Computed values

When Be on Ga's site next to C on O's site in beta-Ga2O3 in C2/m (charge 0, spin 1/2, on the Ga site with 4 O at a mean 1.84 Å and the O site with 3 Ga at a mean 1.87 Å, about C1 symmetry, nucleus: Ga with 4 O at 1.81 to 2.01 Å, 2.83 Å from the atom with the most spin) is calculated with PBEsol on HSE06 geometries (remark: this charge is never the stable one), the quadrupole coupling eQVzz/h of ⁶⁹Ga is 48.1 MHz and the net spin on the atom (in its Voronoi cell) is 0.017 electrons. We ran DD-PBE0 on HSE06 geometries on the Li$_\text{Ga}$–P$_\text{N}$ pair in wurtzite gallium nitride in P6$_{3}$mc (charge +1, spin 1/2, about C1 symmetry, nucleus: Ga with 4 N at 1.93 to 1.99 Å, 3.01 Å from the atom with the most spin) (remark: this charge is never the stable one) and found that its quadrupole coupling eQVzz/h of ⁶⁹Ga is 16.6 MHz and its net spin on the atom (in its Voronoi cell) is 0.004 electrons.